Simulation summary

Within PBEsol+DMFT at 600 K with a fixed double counting, paramagnetic, Ni4PdPt in C2/m (double counting: fixed, kelvin: 600) is found to have a charge gap of the paramagnetic DMFT solution of 0.0 eV, a DMFT mass renormalization of 2.0, a linear specific-heat coefficient γ (DMFT, per f.u.) of 71.1 mJ/(mol K²), a maximum persistent local magnetic moment along one axis in the paramagnetic state (DMFT) of 0.4 Bohr magnetons and a highest DMFT-calculated instantaneous local moment along the quantization axis of 1.06 Bohr magnetons. Within DFT (PBE), LiMn2F6 in C2/c is found to have a site magnetic moment (max.) of 3.98 Bohr magnetons, a μ_0M_s of 0.00 T and an energetic preference for ferromagnetism over the lowest-lying alternative ordering of -9.5 meV per magnetic atom. W2O5Cl2 in C2/c was studied in r2SCAN+rVV10, where its elastic shear modulus equals 25 GPa and its E equals 64 GPa. Pb3(IO3)2F4 in C2/m was studied in r2SCAN+rVV10, where its D_calc equals 6.64 g/cm3, its energy above the lowest-energy combination of other phases equals 58 meV atom⁻¹ and its cohesive energy per atom equals 3.57 eV/atom. AuCd4 in P-3m1 was studied in r2SCAN meta-GGA, where its net magnetization equals 0.0 Bohr magnetons per atom. RbCdBrCl2 in Imma was studied in HSE06 hybrid DFT, where its calculated electronic band gap equals 3.0 eV. Within r2SCAN meta-GGA, Na2MgAlF7 in Imma is found to have a net magnetization of 0.0 Bohr magnetons per atom. Within r2SCAN0, CsPO2S in P-1 is found to have a net magnetization of 0.0 Bohr magnetons per atom. RbLuBeF6 in P21/m was studied in r2SCAN meta-GGA, where its D_calc equals 5.32 g/cm3, its energy above the lowest-energy combination of other phases equals -19 meV atom⁻¹ and its cohesive energy per atom equals 5.43 eV/atom. Within r2SCAN+rVV10, Ac2MgSb4 in I-4m2 is found to have an atomic volume of 33 A^3/atom. Within r2SCAN meta-GGA, Na2Ba2ZrO5 in P4/mmm is found to have a formation energy per atom of -2.7 eV/atom. Within r2SCAN meta-GGA, LuHf2TaO8 in P2 is found to have a D_calc of 9.44 g/cm3, an energy above the lowest-energy combination of other phases of 27 meV atom⁻¹ and a cohesive energy per atom of 7.61 eV/atom. Within r2SCAN meta-GGA, CaEr2O4 in Fd-3m is found to have a bulk modulus B0 of 128 GPa. SrBePH in P4/nmm was studied in r2SCAN meta-GGA, where its net magnetization equals 0.0 Bohr magnetons per atom. Within r2SCAN meta-GGA, K2OsI6 in P21/c is found to have a site magnetic moment (max.) of 1.35 Bohr magnetons, a μ_0M_s of 0.07 T and an energetic preference for ferromagnetism over the lowest-lying alternative ordering of 0.0 meV per magnetic atom. Within r2SCAN+rVV10, KCuSc2S4 in Cmcm is found to have a net magnetization of 0.0 Bohr magnetons per atom.